DFT results

Within r2SCAN, BaBe3O4 in P-62c is found to have a total magnetic moment per atom of 0.00 μ_B/atom.

MgSn18S41 in No. 1 was studied in r2SCAN+rVV10, where its total magnetic moment per atom equals 0.00 μ_B/atom.